Sn3TaSe8 [P3m1, #156] was studied in rev-vdW-DF2, where its formation energy per atom equals -0.41 eV/atom.